DFT results

compound, system, theory, remark, result
surface reaction Al(N(CH3)2)Cl(ads) → AlCl(ads) + N(CH3)2(ads) on RhAl(110) with Al/Rh termination, -, rev-vdW-DF2, this method puts whole depositions too far uphill, reaction energy with each species adsorbed separately 0.48 eV
oxygen interstitial (O_i) in amorphous In-Ga oxide with In:Ga = 1:2, "at the position where it settles into a peroxide moiety at charge 0, one O bridging Ga atoms at 1.91 and 1.94 Å, the other bridging Ga atoms at 1.99 and 2.03 Å", DD-PBE0, "a learned potential made the glass; not checked against measurements, and a related check on crystals missed; one site in one model", (0/2−) level's depth below the conduction band minimum 1.44 eV; (0/2−) level relative to the valence band maximum 2.56 eV